| crystal | symmetry | functional | result |
|---|---|---|---|
| AlAu₂Sr₂ | C2/c | r²SCAN | L* value 85; colour parameter a* -1; CIE 1976 b* coordinate 3; C*ab 4 |
| steedeite (BH₂Mn₂NaO₁₁Si₃) | - | r²SCAN+U shifted to the HSE06 gap | long-wavelength index of refraction 1.63; ε∞ 2.65; n(589 nm) 1.64; long-wavelength refractive-index anisotropy 0.016; birefringence value (Δn) at λ = 589 nm 0.016; Abbe number Vd 67 |